First-principles data

Within DFT (r2SCAN), an excess Zn atom in non-crystalline Si₂N₂O (charge +2, mean over cells' lowest sites) (remark: a learned potential made the glass; the guest binds to a flaw of the glass in some cells) is found to have a Bader charge of Zn of 1.25 e and a net spin moment of 0.0 μB.